Calculated properties

Task: estimate the optB88-vdW on rev-vdW-DF2 geometries result for an ordered monolayer of the carboxylic acid C11H5F17O2 (R-COOH → RCOO* + ½ H2, R = 1H,1H,2H,2H-perfluorodecyl) on clean RuAl(110) (molecules packed at 3.19 per nm², 2 to a cell) (remark: not checked against measurements; r2SCAN+rVV10's magnetism here may be an artefact).
Answer: reaction energy per molecule (from the uncoated surface and the gas, negative if favourable) -2.46 eV